CdSiN₂ [#33] | derived from AMSET without the carriers' screening of phonons (r2SCAN's bands fitted to HSE06's, with spin-orbit coupling), and from the phonons' Boltzmann equation (r2SCAN) | peak figure of merit with electrons at 900 K for the lattice scaled from 300 K 0.041
Be2SnSiAs4 [I-4] | derived from AMSET without the carriers' screening of phonons (r2SCAN's bands fitted to HSE06's, with spin-orbit coupling), and from the phonons' Boltzmann equation (r2SCAN) | peak figure of merit with electrons at 900 K for the lattice scaled from 300 K 0.291
ordered Mg₀.₂₅Cd₀.₅Zn₀.₂₅Se [#82] | derived from AMSET without the carriers' screening of phonons (r2SCAN's bands fitted to HSE06's, with spin-orbit coupling), and from the phonons' Boltzmann equation (r2SCAN+rVV10) | peak figure of merit with electrons at 900 K for the lattice scaled from 300 K 0.245
TaZn₂N₃ [#36] | derived from AMSET without the carriers' screening of phonons (r2SCAN's bands fitted to HSE06's, with spin-orbit coupling), and from the phonons' Boltzmann equation (r2SCAN) | peak figure of merit with electrons at 900 K for the lattice scaled from 300 K 0.0886
chalcopyrite BeSiAs₂ [#122] | derived from AMSET without the carriers' screening of phonons (r2SCAN's bands fitted to HSE06's, with spin-orbit coupling), and from the phonons' Boltzmann equation (r2SCAN+rVV10) | peak figure of merit with electrons at 900 K for the lattice scaled from 300 K 0.197
ordered Mg₀.₅Hg₀.₅Te [#122], temperature: 300 | derived from AMSET without the carriers' screening of phonons (r2SCAN's bands fitted to HSE06's, with spin-orbit coupling), and from the phonons' Boltzmann equation (r2SCAN) | peak figure of merit with electrons at 900 K for the lattice scaled from 300 K 0.793
MgZnS2 [P-4m2] | derived from AMSET without the carriers' screening of phonons (r2SCAN's bands fitted to HSE06's, with spin-orbit coupling), and from the phonons' Boltzmann equation (r2SCAN) | peak figure of merit with electrons at 900 K for the lattice scaled from 300 K 0.064
ordered MgSn₀.₅Ge₀.₅N₂ [#31] | derived from AMSET without the carriers' screening of phonons (r2SCAN's bands fitted to HSE06's, with spin-orbit coupling), and from the phonons' Boltzmann equation (r2SCAN) | peak figure of merit with electrons at 900 K for the lattice scaled from 300 K 0.0234
tetragonal strontium tungstate | derived from AMSET without the carriers' screening of phonons (r2SCAN's bands fitted to HSE06's, with spin-orbit coupling), and from the phonons' Boltzmann equation (r2SCAN+U) | peak figure of merit with electrons at 900 K for the lattice scaled from 300 K 0.1007
ilmenite sodium bismuthate | derived from AMSET without the carriers' screening of phonons (r2SCAN's bands fitted to HSE06's, with spin-orbit coupling), and from the phonons' Boltzmann equation (r2SCAN) | peak figure of merit with electrons at 900 K for the lattice scaled from 300 K 0.121
SnLuSbO₆ [#149] | derived from AMSET without the carriers' screening of phonons (r2SCAN's bands fitted to HSE06's, with spin-orbit coupling), and from the phonons' Boltzmann equation (r2SCAN) | peak figure of merit with electrons at 900 K for the lattice scaled from 300 K 0.0398
columbite calcium metaniobate | derived from AMSET without the carriers' screening of phonons (r2SCAN's bands fitted to HSE06's, with spin-orbit coupling), and from the phonons' Boltzmann equation (r2SCAN) | peak figure of merit with electrons at 900 K for the lattice scaled from 300 K 0.0579
MgSb₂Te₄ [#166] | derived from AMSET without the carriers' screening of phonons (r2SCAN's bands fitted to HSE06's, with spin-orbit coupling), and from the phonons' Boltzmann equation (r2SCAN+rVV10) | peak figure of merit with electrons at 900 K for the lattice scaled from 300 K 1.41
wolframite-type zinc tungstate | derived from AMSET without the carriers' screening of phonons (r2SCAN's bands fitted to HSE06's, with spin-orbit coupling), and from the phonons' Boltzmann equation (r2SCAN) | peak figure of merit with electrons at 900 K for the lattice scaled from 300 K 0.108
wolframite-type magnesium tungstate | derived from AMSET without the carriers' screening of phonons (r2SCAN's bands fitted to HSE06's, with spin-orbit coupling), and from the phonons' Boltzmann equation (r2SCAN+U) | peak figure of merit with electrons at 900 K for the lattice scaled from 300 K 0.0538
GaBe₂CuTe₄ [#121] | derived from AMSET without the carriers' screening of phonons (r2SCAN's bands fitted to HSE06's, with spin-orbit coupling), and from the phonons' Boltzmann equation (r2SCAN+rVV10) | peak figure of merit with electrons at 900 K for the lattice scaled from 300 K 0.168